First-principles data

PBE gives B3NPAs (space group P3m1) (remark: doubtful: the gap is so narrow that the bands may be inverted) a mean electron mass of 0.31 m_e.